[DFT-PBE] SrCeO3 (strontium cerate) [P3m1, No. 156], (11-20) facet, 9.6 Å thick film: surface energy = 0.77 J/m²
[DFT (LDA)] HfP (hafnium phosphide) [Fm-3m, No. 225], (001) facet, 7.9 Å thick film (remark: doubtful: it includes the strain energy of another functional's geometry): surface energy = 1.12 J/m²